When In3Al3SbP2As3 (space group P31m) is calculated with PBEsol, the a-axis lattice constant is 7.180 Å and the lattice parameter c is 6.823 Å.
When Sb substituting for Sn (4-fold site) in GeSn5N8 (space group F-43m) (20% Sb-doped) is calculated with PBEsol, the calculated energy gap between occupied and unoccupied states is 0.000 eV.